ZnEt2 adsorbed on β-Si3N4(0001) with 6.0 OH and 6.0 NH per nm², molecularly adsorbed at 0.67 per nm²
functional: r2SCAN+rVV10
remark: the surface is metastable, as it has a lower form
shortest bond from adsorbate Zn to surface O: 2.58 Å
largest change in Zn-C bond length on adsorption: 0.010 Å

gaseous InH3(AsH3), name: (arsine)trihydridoindium
functional: ωB97X-D3(BJ)
zero-point energy: 1.159 eV
lowest harmonic wavenumber: 83 cm-1
highest harmonic wavenumber: 2334 cm-1

amorphous InGaZnO4 of low density (4.75 g/cm³), O atom (bonded to 1 In, 1 Ga and 1 Zn at 1.87 to 2.16 Å), defect-free, quenched sample 1
functional: DFT (r2SCAN)
remark: such values missed their lab check; a learned potential made the glass
quadrupole coupling C_Q of ¹⁷O: -4.40 MHz
field-gradient asymmetry η: 0.26

Ru self-diffusion along the coincidence interface of Ru(0001) with Ta-terminated WC-type TaN(0001), 16:13 lattice match, 13.9° rotation, strains of 2.2% and 2.2% in TaN
functional: DFT (r2SCAN)
remark: this method missed its lab check; an idealized interface
activation energy including any defect formation (along [2-1-10]): 3.72 eV
activation energy including any defect formation (along [01-10]): 3.72 eV
activation energy in the easiest direction minus the bulk's: -1.55 eV

Cu (space group Fm-3m), Sb on Cu's site at the 1/2⟨110⟩ edge dislocation, Burgers vector 1/2⟨110⟩, line along ⟨112⟩, glide plane (111), one defect per 8.7 Å of line
functional: DFT-PBEsol
distance from Sb to its nearest atom (at the core): 2.56 Å
Löwdin charge of Sb (at the core): -0.72 e
distance of its best site from the core's centre: 4.2 Å
excess Voronoi volume of its best site in the clean core: 5.8 %

hydroxylated α-Al<sub>2</sub>O<sub>3</sub>(0001) (15.3 bridging OH/nm²), surface O atom (bonded to 2 Al, and to Hf of the adsorbate; level with the adsorbate-free surface's top heavy atom) beside the adsorbed product of the step O-H* + Hf(OMe)4 → O-Hf(OMe)3* + MeOH, coverage = 0.73/nm2
functional: r2SCAN+rVV10
remark: the product may have lower forms
shortest bond length O-Al: 1.79 Å
longest bond length O-Al: 1.88 Å
bond length O-Hf (to the adsorbate): 2.01 Å

amorphous SiO<sub>2</sub> with a methylated surface, used as a model of SiOCH, having 2.8 Si-CH<sub>3</sub> and 1.4 OH per square nanometer, reaction OH* + PhSH → SPh* + H2O (PhSH = benzenethiol), lateral cell area: 1.45 nm²
functional: r2SCAN+rVV10
remark: one patch of a glass that a learned potential made; the slab may have a lower form
H-O distance at the transition state (a bond that the reaction forms): 1.10 Å
Si-S distance at the transition state (a bond that the reaction forms): 2.47 Å
S-H distance at the transition state (a bond that the reaction breaks): 1.79 Å
Si-O distance at the transition state (a bond that the reaction breaks): 1.80 Å
lower bound on the transition state's imaginary frequency: 476 cm-1
zero-point correction to the transition-state energy (relative to the separated reactants): 0.00 eV

amorphous HfO2 with 6.7 OH per nm², reaction HfI4 → HfI4* (between the inhibitors) at a full inhibitor layer of (dimethylamino)trimethylsilane (bound by SiMe3(NMe2) + H* → SiC3H9* + C2H7N; 2.5 per nm²), less one molecule per cell,, 1.19 nm² cell, gas at 10 Pa
functional: transition-state theory on optB88-vdW//r2SCAN+rVV10
remark: not checked against measurements; a higher saddle may lie on the way; a lower path may exist; from a constrained structure, not a true saddle; one patch of a glass that a learned potential made; the product can fall back, so it assumes a further step that takes 1 s; the top may be a constrained point on the way into the layer; with estimated vibrations
log10 of the net rate per site in s⁻¹, ignoring competing reactions (150 °C): 3.9
log10 of the net rate per site in s⁻¹, ignoring competing reactions (250 °C): 2.5
log10 of the net rate per site in s⁻¹, ignoring competing reactions (350 °C): -0.2

the reaction Ru(CH2CHCHCH2)(PhEt)* → Ru(CH2CHCHCH)(PhEt)* + H* on Ru(10-11), PhEt: ethylbenzene
functional: r2SCAN+rVV10//rev-vdW-DF2
remark: this method puts whole depositions too far uphill
reaction energy (each species adsorbed separately): -0.11 eV

rock-salt TiC, Zr dopant on a Ti site
functional: RPBE
remark: not checked against measurements
relaxation volume: 6.3 Å³
slope of the formation energy with tensile biaxial strain in the (001) plane: -142 meV/%
slope of the formation energy with tensile strain under uniaxial stress along [100]: -57 meV/%

adsorbed Ti cluster of size n = 4 on Mo(110), no reaction with the surface
functional: RPBE
remark: the same calculation in r2SCAN+rVV10 missed its lab check
energy of the heaped or upright form less the flat-lying form: 2.70 eV

a free-standing (11-20) film of 6 cation layers cut from α (corundum, R-3c) Ga2O3, indexed on a 5.0 × 5.0 × 13.4 Å cell, bare
functional: r2SCAN+rVV10
remark: this method missed its lab check
change from the bulk in the spacing between cation layers 1 and 2 (counted from the surface, mean of both faces): 3.4 %
change from the bulk in the spacing between cation layers 2 and 3 (counted from the surface, mean of both faces): 0.2 %
change from the bulk in the spacing between cation layers 3 and 4 (counted from the surface, mean of both faces): 0.2 %

orthorhombic TiSi<sub>2</sub> (space group No. 70), C54, lattice parameters b < a < c, pure shear stress on (001) in the [010] direction
functional: DFT-PBEsol
remark: the same calculation in r2SCAN missed its lab check; in r2SCAN an instability sets in before the peak
ideal shear strength (first peak of the true stress): 21.5 GPa

cleavage of iodine from surface-bound Al(C<sub>2</sub>H<sub>5</sub>)<sub>3</sub>I, with Al(C<sub>2</sub>H<sub>5</sub>)<sub>3</sub> and I both staying adsorbed, on Al<sub>3</sub>Ta(110) terminated by aluminum
functional: r2SCAN+rVV10//rev-vdW-DF2
remark: the same calculation in rev-vdW-DF2 missed its lab check; only an estimate, as no saddle converged
activation barrier from the adsorbed reactant: 0.35 eV

cleavage of chlorine from surface-bound SiCl<sub>3</sub>F, with SiCl<sub>2</sub>F and Cl both staying adsorbed, on CoSi<sub>2</sub>(111) terminated by silicon
functional: optB88-vdW//rev-vdW-DF2
remark: the same calculation in rev-vdW-DF2 missed its lab check
activation barrier from the adsorbed reactant: 1.16 eV
energy of the transition state relative to the gas-phase reactant: 0.66 eV

Si<sub>2</sub>Cl<sub>6</sub>/Ge(100)-p(2×2), clean surface with buckled dimers, molecularly adsorbed at 0.78 per nm²
functional: r2SCAN+rVV10
remark: at best metastable, as a reacted form is lower in r2SCAN+rVV10
net Bader charge on the adsorbate: -0.57 e
vacuum level shift on adsorption: 0.52 eV

bare Si(111), with adatoms and rest atoms (2×2), etch step Cl2(g) → 2 Cl (each on 1 Si) (Cl2 breaking its Cl-Cl bond), lateral cell area of 1.54 nm²
functional: r2SCAN+rVV10
remark: not checked against measurements
reaction energy (from the separated reactants to the product): -5.47 eV

amorphous In-Zn-O with In:Zn = 1:5, In atom (with a share of the trapped electrons; neighbours O at 2.09, 2.19 and 2.22 Å; nearest metal Zn at 2.75 Å; 2.31 Å from the defect) at interstitial H (charge -1; as a hydroxyl; nearest metals In at 2.3 Å, Zn at 2.4 Å, Zn at 2.5 Å, Zn at 2.5 Å and Zn at 2.6 Å)
functional: LAK on r2SCAN geometries
remark: such values missed their lab check, which had only other elements; a learned potential made the glass; metals trap two of the electrons, and in HSE06 such forms are almost never as stable as charge +1
quadrupole coupling C_Q of ¹¹⁵In: -315 MHz
field-gradient asymmetry η: 0.21

surface reaction CH<sub>3</sub>C_ads → CH<sub>2</sub>C_ads + H_ads on CoSi(100), Co/Si termination
functional: harmonic transition-state theory on optB88-vdW//rev-vdW-DF2
remark: the same calculation in rev-vdW-DF2 missed its lab check on barriers
log10 of the forward rate constant in s⁻¹ (200 °C): 5.4
log10 of the forward rate constant in s⁻¹ (300 °C): 6.6
log10 of the forward rate constant in s⁻¹ (400 °C): 7.5
log10 of the backward rate constant in s⁻¹ (300 °C, per site at unit coverages): 9.7

electron-attachment-induced cleavage of vapor-phase WO<sub>2</sub>F into neutral WO<sub>2</sub> and the atomic fluorine anion
functional: CCSD(T)//ωB97X-D3(BJ)
remark: not checked against measurements; some of this molecule's thresholds have a large triples correction
thermochemical threshold energy at 0 K: 2.81 eV

Zn-for-W substitution in a freestanding 2H-phase WS<sub>2</sub> monolayer
functional: dielectric-dependent range-separated hybrid r2SCAN
remark: such values missed their lab check
transition level above valence band (+1/0): 0.56 eV
transition level below conduction band (+1/0): 2.37 eV
transition level relative to the vacuum level (+1/0): -5.87 eV
transition level above valence band (0/-1): 1.53 eV
transition level below conduction band (0/-1): 1.40 eV
transition level relative to the vacuum level (0/-1): -4.90 eV

hydroxylated (-111) surface of monoclinic ZrO<sub>2</sub>, with 4.5 bridging OH groups per nm², reaction O-H* + Hf(NMe2)4 → O-Hf(NMe2)3* + HNMe2 (Hf(NMe2)4 = tetrakis(dimethylamido)hafnium) at a full inhibitor layer of acetylacetone (enol) (bound by Hacac + OH* → C5H7O2* + H2O; 3.0 per nm²), lateral cell area: 1.33 nm²
functional: HSE06-D3(BJ)//r2SCAN+rVV10
remark: not checked against measurements; the separated products may be too high
reaction energy (from the separated reactants to the separated products): 0.98 eV

B4C (space group Cm), O on C's site, on the 2a site with 4 B neighbours at a mean 1.56 Å
functional: r2SCAN with HSE06 band edges
highest stable charge: 2 e
lowest stable charge: 0.00 e

electron-attachment-induced cleavage of vapor-phase YF<sub>2</sub> into neutral YF and the atomic fluorine anion
functional: PBE0-D3(BJ)//ωB97X-D3(BJ)
remark: not checked against measurements
thermochemical threshold energy at 0 K: 3.15 eV

hexagonal La<sub>2</sub>O<sub>3</sub>, interstitial H atom, charge 0, spin 1/2, about D3d symmetry, nucleus: La with 7 O at 2.37 to 2.74 Å and 1 H at 2.74 Å, 2.74 Å from the atom with the most spin, mean of 6 alike
functional: DD-PBE0 on HSE06 geometries
remark: this charge is never the stable one; the isotropic part lacks core polarization
isotropic ¹³⁹La hyperfine coupling a: -18.8 MHz
axial ¹³⁹La hyperfine coupling b (A∥ = a + 2b): 0.48 MHz

a-InGaZnO (In:Ga:Zn = 1:1:2), O atom (bonded to 1 In and 2 Ga at 1.87 to 2.16 Å), quenched, defect-free, sample ID 4
functional: HSE06 on r2SCAN geometries
remark: such values missed their lab check; a learned potential made the glass
quadrupole coupling C_Q of ¹⁷O: 6.31 MHz

gas-phase dissociation Au(N2)⁺ (rearranged) → Au⁺ + N2
functional: ωB97M-V//ωB97X-D3(BJ)
remark: not checked against measurements
dissociation energy at 0 K: 1.01 eV

Ir(111) with one fcc-bound O atom per four top-layer Ir atoms (2×2 periodicity), S atom (in F2S; bonded to 2 F, and to O and Ir of the surface) of reacted SF4 (split into F2OS (with O from the slab, on Ir) and 2 × F (on Ir)), coverage = 0.98/nm2
functional: r2SCAN+rVV10
remark: other products may be lower
shortest bond length S-F: 1.55 Å
longest bond length S-F: 1.58 Å
bond length S-O (to the surface): 1.43 Å
bond length S-Ir (to the surface): 2.19 Å
height above the adsorbate-free surface's top heavy atom: 1.1 Å

HfO<sub>2</sub>/SiO<sub>2</sub> on a (110)-oriented silicon substrate, O atom (bonded to 2 Si at 1.61 to 1.67 Å with an angle of 141°; 3.3 Å from the defect's centre; 0.6 Å into the amorphous SiO2 from the Si/SiO2 interface at the channel's lower face) at a Si dangling bond (backed by three Si, a centre of the Pb family) (charge -1; 0.6 Å into the Si from the Si/SiO2 interface at the channel's lower face) in a stack
functional: r2SCAN ΔSCF on HSE06 geometries
remark: atoms' shifts narrowly missed their lab check; one small model of the interface
core-level O 1s binding-energy shift (relative to the same atom without the defect): -0.45 eV

gaseous WO2Cl⁺, singlet, cation of: chlorodioxotungsten
functional: ωB97X-D3(BJ)
harmonic wavenumber (mode 1 of 6 in ascending order): 217 cm-1
harmonic wavenumber (mode 2 of 6 in ascending order): 223 cm-1
harmonic wavenumber (mode 3 of 6 in ascending order): 388 cm-1
harmonic wavenumber (mode 4 of 6 in ascending order): 488 cm-1
harmonic wavenumber (mode 5 of 6 in ascending order): 1078 cm-1
harmonic wavenumber (mode 6 of 6 in ascending order): 1134 cm-1

amorphous SiOC (9 at.% C, no H, modeled as Si<sub>42</sub>C<sub>10</sub>O<sub>64</sub>), one CH4 molecule, at one cell's limiting aperture, a ring window of 8 Si, 2 C and 6 O atoms, centered 1.42 Å from the closest atom of the undeformed glass, nearest contact H–O 2.03 Å
functional: r2SCAN on r2SCAN+rVV10 geometries
remark: not checked against measurements; the glass is a bond-switching model
barrier to permeation (highest point of the easiest path through the glass, relative to the free gas): 4.79 eV
barrier to diffusion (highest point of the easiest path through the glass, relative to the lowest site): 4.89 eV

polar orthorhombic (Pca21) HfO2 with Mg on 6.25% of the cation sites and compensating vacancies on 3.12% of the O sites, stress-free, one quasi-random Hf30Mg2O62 cell
functional: r2SCAN+rVV10
effective coordination number of Mg: 5.2
mean bond length of Mg: 2.077 Å
effective coordination number of Hf: 6.6
mean bond length of Hf: 2.125 Å
effective coordination number of O: 3.4
mean bond length of O: 2.122 Å